- orthorhombic BeS2Zn(100) [Pmm2]: r2SCAN meta-GGA E_surf 0.6 J/m^2